DFT results

Formula, Space group, Case, Method, Remark, Result
B2 AlIr, "Pm-3m, No. 221", under biaxial strain of -0.75% in the (111) plane, DFT-LDA, -, "near-Fermi-level density of states (DOS, window half-width ≈ 0.2 eV) 0.286 states/eV per atom; E_strained − E_unstrained 2.302 meV/atom; mean in-plane stress (negative in compression) -3.765 GPa"
Co4Ni4N, I4/mmm, +1.2% uniaxial strain along [001], HSE06 hybrid DFT, doubtful, atomic volume 11.1 Å³ per atom
W2V2S5Te3, P3m1, on the lattice of W2Mo2S5Te3, HLE17, -, calculated band-gap energy 0.00 eV
Fe7Si2O12, "C2/c, No. 15", -, r2SCAN meta-GGA, -, ΔEf -1.88 eV atom⁻¹